[ωB97M-V//PBE0-D3(BJ)] gas-phase reaction CBr2 → CBr + Br: bond-breaking enthalpy at 298 K = 254.2 kJ/mol, reaction Gibbs free energy at 298 K and 1 bar = 219 kJ/mol, reaction Gibbs free energy at 500 K and 1 bar = 194 kJ/mol, reaction Gibbs free energy at 700 K and 1 bar = 169 kJ/mol
[HSE06-D3(BJ)//r²SCAN+rVV10] amorphous Si₃N₄, surface groups: 4.3 NH₂/nm² + 4.3 NH/nm², inhibitor layer of (3-aminopropyl)triethoxysilane (bound by APTES → SiC9H22NO3* + H*, opening a bond of the surface), supercell area of 1.16 nm² (remark: r2SCAN+rVV10 missed its lab check on layers' densities and losses; one patch of a glass that a learned potential made; sensitive to the site; the slab has a lower form; this layer may not form): saturated surface coverage, with filling stopped when sites run out or the energy gain per further molecule is more than 0.5 eV below that of the first = 1.7 molecules per nm²
[r²SCAN+rVV10] α-cristobalite SiO₂(101) surface with 4.9 single silanols/nm², etch step (*O)3SiF + H2O(g) + H2O(g) → (*O)2SiF(OH) + *OH + H2O(g) (H2O breaking the Si-O back bond, with a second H2O as the proton's relay), in-plane cell area of 1.63 nm²: Si-O distance at the transition state (a bond that the reaction forms) = 1.71 Å, O-H distance at the transition state (a bond that the reaction forms, shorter of two) = 0.98 Å, O-H distance at the transition state (a bond that the reaction forms, longer of two) = 1.21 Å, O-H distance at the transition state (a bond that the reaction breaks, shorter of two) = 1.23 Å, O-H distance at the transition state (a bond that the reaction breaks, longer of two) = 2.23 Å, silicon–oxygen separation in the transition state for the bond that breaks = 1.79 Å
[r²SCAN+rVV10 with HSE06 band edges] zinc telluride (ZnTe), Ti-on-Zn substitution (remark: a charge may not be stable; this method missed its lab check): highest stable charge state = 2 e, lowest thermodynamically stable charge state = -1 e
[r2SCAN meta-GGA] gallium(III) phosphide (GaP) (#186), extrinsic stacking fault (ESF) on (0001), repeat distance 54 Å (remark: not checked against measurements; a shift away from the gap comes only from the repetition): calculated bandgap narrowing = -0.016 eV, valence band maximum relative to that of the perfect crystal = -0.009 eV, conduction band minimum relative to that of the pristine bulk = 0.007 eV
[rev-vdW-DF2] tBuNH2 adsorbed on bare Mo(110), coverage 0.89 per nm², intact (remark: the same calculation in r2SCAN+rVV10 missed its lab check): binding energy to the surface (negative if bound) = -1.34 eV
[HSE06 hybrid DFT] ordered Ge₀.₂₅Si₀.₇₅ (#115), Cu-on-Ge substitution, chemically ordered alloy (remark: this charge state isn't settled): nearest-neighbour Cu–Si distance, charge state +1 = 2.34 Å, Cu displacement from the ideal lattice site, charge state +1 = 0.05 Å
[scalar-relativistic r²SCAN] isolated neutral As–Nb atom pair, unrestricted formalism, lowest electronic state obtained: ⟨S²⟩(R = 1.3 Å) = 6.01, ⟨S²⟩(R = 1.4 Å) = 6.01, ⟨S²⟩(R = 1.5 Å) = 6.02, ⟨S²⟩(R = 1.6 Å) = 2.01, ⟨S²⟩(R = 1.8 Å) = 2.02, ⟨S²⟩(R = 2 Å) = 2.05